DFT results

Gd₆Ru₂Ga in Immm by PBE+U => atomic volume 26 Å^3/atom
AgLaO₂ in I4₁/amd by DFT-PBE => atomic volume 17 Å^3/atom